First-principles data

Na3HF2 [P-3m1, #164]
functional: DFT-HSE06
theoretical smallest direct gap: 6.518 eV
hole mass (harmonic mean over directions): 1.708 m_e